Computed values

Calculations on V3TaBa4O12(121) surface [Immm] with DFT-r2SCAN yield a specific surface energy of 1.00 J m⁻².
With DFT-r2SCAN, we obtain for GaCoRh2(111) surface [Fm-3m] a specific surface energy of 2.20 J m⁻².
Calculations on Mn2Ti3C(10-11) surface [R32] with DFT-r2SCAN yield a specific surface energy of 2.14 J m⁻².
Calculations on IrFe3O6(110) surface [Ia-3] with DFT-r2SCAN yield a specific surface energy of 1.46 J m⁻².
With DFT-PBEsol, we obtain for MnMo6Ti(11-20) surface [R-3m] a specific surface energy of 2.97 J m⁻².
With DFT-r2SCAN, we obtain for the (01-12) surface of Fe9Si [R-3m] a specific surface energy of 2.52 J m⁻².
With DFT-r2SCAN, we obtain for Al2GaMnTi4(201) surface [P4/mmm] a specific surface energy of 1.69 J m⁻².
With DFT-r2SCAN, we obtain for GaCu3Mn2(0001) surface [R-3m] a specific surface energy of 1.74 J m⁻².